compound & symmetry & case & functional & result \\
\hline
Sr$_{3}$Cu$_{2}$Sn$_{4}$(0 0 1) & C2/m & 9.1 Å slab & DFT-PBEsol & work function 2.89 eV \\
RhPdBi$_{4}$(1 0 1) & P4/mmm & 15.4 Å slab & DFT-HSE06 & work function 4.20 eV \\
auricupride (AuCu$_{3}$) & - & In atom occupying a Cu lattice site (InCu), doped with 8.33% indium & DFT-r2SCAN & density of states within about 0.4 eV of the Fermi level 0.299 states/eV per atom \\
TaNbCr$_{3}$Co & P2/m & - & BEEF-vdW & magnetic moment 0.28 μB/atom \\
Sc$_{5}$Se$_{4}$ & I4/m & neutral Se vacancy defect (VSe), calculated in a cell of 27 atoms & r2SCAN+SOC & density of states within about 0.4 eV of the Fermi level 0.871 states/eV per atom \\
SrLaCoH$_{6}$ & F-43m & - & DFT-PBEsol & density of states within about 0.4 eV of the Fermi level 0.333 states/eV per atom; spin polarisation near the Fermi level 11.68 % \\
LaAg$_{3}$Sb$_{2}$(10-10) & P-3m1 & 4.0 Å slab & DFT-PBEsol & surface energy 0.99 J/m2 \\
K$_{2}$PtH$_{4}$(1 0 0) & P4$_{2}$/mnm & 11.1 Å slab & DFT-HSE06 & computed smallest direct gap 4.151 eV \\
TiNbMo2Al12 & I4/mmm & neutral Nb-on-Al antisite (next to 8 Al, 2 Mo, 1 Nb and 1 Ti), 32-atom cell & DFT-r2SCAN & mean outward shift of the defect site's first shell of neighbours 0.013 Å; largest shift of a host atom 0.148 Å \\
nickel digermanide (NiGe$_{2}$) & Fm-3m & - & MACE-MPA-0 (machine-learned potential) & formation energy -0.16 eV/atom \\
HfRhAs & - & slab model of the (10-10) surface, ca. 11 Å thick, in the ordered crystal's own setting & DFT-PBEsol & lattice constant a 3.804 Å; lattice constant b 6.604 Å; mean distance to the nearest neighbour 2.559 Å; height between the outermost atoms 9.944 Å \\
Sr$_{3}$HfGe$_{2}$O$_{9}$ & P-3m1 & - & DFT-r2SCAN & lattice constant a 5.513 Å; lattice constant c 6.781 Å \\